Computed values

r2SCAN+rVV10 run on bare Mo(110) slab, surface Mo atom (bonded to 10 Mo, and to N of the adsorbate; 0.1 Å above the adsorbate-free surface's top heavy atom; one of 5 alike) beside the adsorbed product of the step Ti(NMe2)3* → Ti(NMe2)2* + NMe2* (earlier: Ti(NMe2)4 dissociates at its bond to NMe2), coverage 0.89 per nm² (remark: the product may have lower forms) finished: shortest bond length Mo-Mo = 2.67 Å, longest bond length Mo-Mo = 3.28 Å, bond length Mo-N (to the adsorbate) = 2.22 Å